DFT results

## cubic CrRh₇ [Fm-3m, no. 225]
PBEsol+DMFT results
largest lasting moment of a d shell in the paramagnet: 2.528 μB
largest instantaneous moment of a d shell: 3.120 μB

## (10-10)-oriented rhombohedral Cu₂NiSr surface [R-3m, no. 166], 7.1 Å thick film
r2SCAN meta-GGA results
density of states within about 0.2 eV of the Fermi level: 0.541 states/eV per atom

## Ni5Pt3Pd6Al2 [C2]
SevenNet-l3i5 (machine-learned potential) results
energy of mixing from Pt4Pd3Al and Ni4Pd3Al in the I4/mmm structure: -15.41 meV/atom

## (100)-oriented orthorhombic CoNbP surface [Pnma, no. 62], 9.1 Å thick film
HSEsol results
calculated band gap: 0.0 eV